| Compound | Symmetry | Theory | Result |
|---|---|---|---|
| TiNb2Te4 | C2/m | r2SCAN | C11 123 GPa; C12 35.2 GPa; C13 31.1 GPa; C22 119 GPa; C23 45.9 GPa; C33 150 GPa |
| La2OSBr2 | Pmc21 | r2SCAN | r²SCAN energy gap without spin-orbit interaction 2.91 eV |